When an unsupported w-AlN(0001) film (P6_3mc, 6 cation layers) (2×2 cell, with 1 × (OH⁻ added on the positive face and H⁺ added on the negative face) per 33 Å² cell) is calculated with r2SCAN+rVV10 (remark: not checked against measurements; it may have no barrier to the lower form; only metastable), the mean O–cation bond distance, O with 4 cation neighbors, film interior is 1.92 Å and the average net Bader charge of oxygen atoms bonded to 4 cations within the film is -1.75 e.
When a Pca2_1 Hf0.5Zr0.5O2 (100) slab in vacuum (6 cation layers) (polar axis c, Hf and Zr in alternate planes, with 2 NH3 taken up on each face per 26 Å² cell) is calculated with r2SCAN+rVV10 (remark: not checked against measurements), the avg. O bond length (O CN = 4, negative polar face) is 2.26 Å and the average Bader charge of O bonded to 4 cations at the negative polar face is -1.36 e.